{"compound": "(2×1)-reconstructed Si(100) surface with each dimer capped by one OH and one H and all OH on the same side of the row", "system": "band of the Hf-O stretch of O bonded to Hf and Si (mixed with the motion of the slab's own bonds; Si-O stretch of O bonded to Hf and Si; one mode per cell) at the reacting site after the step O-H* + HfCl4 → O-HfCl3* + HCl, cell area 1.2 nm²", "method": "r2SCAN+rVV10", "remark": "not checked against measurements; this method's intensities are noisy on Si and Ge, and weak ones by twofold or more; the product may have lower forms; less sure, as it couples to atoms that were held", "integrated IR absorption intensity per cell, polarised along the surface normal [km/mol]": 2.7}